At the DFT-r2SCAN level, B diffusion in the fcc Cu matrix, away from grain boundaries (remark: this method missed its lab check) shows a diffusion barrier of interstitial B of 0.96 eV.
At the DFT-r2SCAN level, B diffusion along the Σ5 (001) twist grain boundary in fcc Rh (remark: this method missed its lab check; may depend on the cell's width) shows an Em(B_i) along [-130] of 1.38 eV.
According to DFT-r2SCAN, B diffusion along the coherent interface of Rh(111) with Ru(0001) (surface cell ratio 1:1, misorientation 0°, Ru strain ε1 = -0.6%, ε2 = -0.6%) (remark: this method missed its lab check; an idealized interface) has an Em(B_i) along [-101] of 2.08 eV and an Em(B_i) along [1-21] of 2.08 eV.
According to DFT-PBEsol, diffusion of boron along the Σ3 (111)[1-10] symmetrical tilt grain boundary in face-centered cubic iridium (remark: the same calculation in r2SCAN missed its lab check) has an Em(B_i) along [1-10] of 1.88 eV and an Em(B_i) along [11-2] of 1.88 eV.